Simulation summary

| Formula | Theory | Remark | Result |
|---|---|---|---|
| CCC(C)CCHC(C)O/Ru(10-11) adsorption system | r2SCAN+rVV10//rev-vdW-DF2 | the same calculation in rev-vdW-DF2 missed its lab check | formation energy taking CH$_{4}$(g), H$_{2}$O(g) and H$_{2}$(g) as reference states 10.68 eV |
| Rh(111) with adsorbed cyclo-C(CH$_{3}$)CH$_{2}$CH$_{2}$CH$_{2}$CH$_{2}$ | rev-vdW-DF2 | this method missed its lab check; some starts fell apart, so it may be short-lived | formation energy ΔE$_{f}$ with respect to gaseous CH$_{4}$ and H$_{2}$ 3.83 eV |
| Mo(NH)I$_{2}$* on the Mo/N-terminated β-Mo$_{2}$N(001) surface | RPBE//rev-vdW-DF2 | the same calculation in rev-vdW-DF2 missed its lab check; the program warned about an electronic state; some starts fell apart, so it may be short-lived | formation energy relative to Mo(s), HI(g), NH$_{3}$(g) and H$_{2}$(g) -2.42 eV |
| SiHF adsorbate on TaSi$_{2}$(10-12), Si-terminated | rev-vdW-DF2 | this method missed its lab check; the surface itself rearranges | formation energy taking HF(g), SiH$_{4}$(g) and H$_{2}$(g) as reference states -1.96 eV |